1. RuO2 (ruthenium(IV) oxide) (Pa-3): DFT-r2SCAN Fermi-level density of states 0.41 per eV per atom
2. La3Ag4Al4 (Immm): DFT-r2SCAN Al 3p orbital occupancy per atom 2.4, normalized first moment of the occupied Al 3p projected density of states about EF -1.92 eV
3. 3R-zirconium dichloride (R3m): r2SCAN+rVV10 shifted to the HSE06 gap n(E ⊥ c) at 589 nm 5.00, refractive index along the c axis at 589 nm 2.33
4. TiV2Fe3 (P4/mmm): DFT-r2SCAN average net Bader charge per Ti atom 1.21 e, average net Bader charge per V atom 0.80 e, average net Bader charge per Fe atom -0.94 e
5. Cs2Rb2ZnAs2 (R-3m): r2SCAN+rVV10 average volume per atom 42.3 Å³ per atom
6. YMnFeP2 (I-4m2): DFT-r2SCAN electric field gradient Vzz at Fe 1.63 ×10²¹ V/m², electric field gradient asymmetry η at the iron nucleus 0.99, electric field gradient Vzz at P 5.56 ×10²¹ V/m², electric field gradient asymmetry η at the phosphorus nucleus 0.41
7. Y2MnFeSi2 (P-4m2): DFT-r2SCAN Y 4d orbital occupancy per atom 2.2, normalized first moment of the occupied Y 4d projected density of states about EF -2.10 eV, Mn 3d orbital occupancy per atom 5.7, normalized first moment of the occupied Mn 3d projected density of states about EF -2.87 eV, Fe 3d orbital occupancy per atom 6.7, normalized first moment of the occupied Fe 3d projected density of states about EF -2.60 eV
8. Sr4Pd3Bi8 (P-4m2): r2SCAN+rVV10 shortest Pd–Bi bond length 2.67 Å, smallest bismuth–bismuth separation d_min 3.30 Å, shortest Sr–Pd bond length 3.36 Å